Calculations on ordered Ba₀.₅Ca₀.₅AuAg in P3̄m1, #164 with hybrid DFT (HSE06) yield a heat of formation of -0.51 eV/atom. Calculations on Ga₂AlB₂Sb₅ in Cm, #8 with DFT (r2SCAN) yield a heat of formation of 0.10 eV/atom. Calculations on ScCuSe2 in P-3m1 with DFT (r2SCAN) yield a heat of formation of -1.23 eV/atom. Calculations on PtPdAgAl in P4mm, #99 with hybrid DFT (HSE06) (remark: doubtful: it includes the strain energy of another functional's geometry) yield a heat of formation of -0.77 eV/atom. Calculations on HgSiSe in Pmn2₁, #31 with hybrid DFT (HSE06) (remark: doubtful: it relaxed to a cell whose proportions differ from the given one's by over 8%) yield a heat of formation of 0.04 eV/atom. Calculations on ordered Cd₀.₇₅Zn₀.₂₅Se₀.₇₅Te₀.₂₅ in P3m1, #156 with DFT (r2SCAN) yield a heat of formation of -0.72 eV/atom. Calculations on ScTaO4 in Cmmm with revTPSS yield a heat of formation of -3.11 eV/atom. Calculations on Ti3HfC2N2 in Cmmm with DFT-PBEsol yield a heat of formation of -1.42 eV/atom. Calculations on RbNCO in R3m, #160 with MACE-MPA-0 (machine-learned potential) yield a heat of formation of -1.10 eV/atom. With MACE-MPA-0 (machine-learned potential), we obtain for MoPdGe in P6̄2m, #189 (remark: doubtful: it relaxed to a cell whose proportions differ from the given one's by over 8%) a heat of formation of -0.17 eV/atom. Calculations on RuCuZn₂ in Fm3̄m, #225 with hybrid DFT (HSE06) yield a heat of formation of -0.06 eV/atom. Calculations on Na4HClBr2 in P2/m with SevenNet-0 (machine-learned potential) yield a heat of formation of -1.31 eV/atom.